DFT results

| compound | symmetry | system | theory | remark | result |
|---|---|---|---|---|---|
| Co2C | Pnnm, #58 | - | PET-OMat-S (machine-learned potential) | without LO-TO splitting | top optical phonon 677 cm-1 |
| Ba2Sr2P2O | I4/mmm, #139 | - | mBEEF | - | volume 28.8 Å³/atom |
| Zn3Cd2HgTe6 | P3m1 | - | DFT-LDA | doubtful: it includes the strain energy of another functional's geometry | energy of formation -0.30 eV/atom |
| Sc2VZnN | P4/mmm | - | DFT (PBEsol) | - | bulk modulus 132 GPa |
| CoNi3Cu2Sn2 | Fmmm, #69 | at a pressure of 6 GPa | SevenNet-0 (machine-learned potential) | - | lowest optical phonon at the zone centre (negative if imaginary) 46.54 cm⁻¹ |
| ScNb2Al4 | I4/mmm, #139 | - | MS2 | - | energy of formation -0.42 eV/atom |
| gamma-CuTi-type TiAg | - | uniaxial [110] strain of +1.6% | DFT (PBEsol) | - | lowest optical phonon at the zone centre (negative if imaginary) 94.84 cm⁻¹ |
| SrMg2BiSb | Cmcm, #63 | - | optB88-vdW | - | volume 30.4 Å³/atom |
| Sc8Si3C3 | C2, #5 | - | B3LYP | - | volume 17.8 Å³/atom |
| In3Ga2P4As | Imm2, #44 | (001) in-plane biaxial strain of -1.5%, no out-of-plane cell relaxation | r2SCAN-L | - | energy relative to the unstrained cell 5.811 meV/atom; mean in-plane stress, positive in tension -2.444 GPa |
| LaYCN2O2 | P3m1, #156 | at a pressure of 20 GPa | GW (G₀W₀@PBE) | - | calculated band gap 5.03 eV |
| Ca3BeN2O | P4/mmm, #123 | - | DFT-LDA | - | calculated band gap 1.24 eV |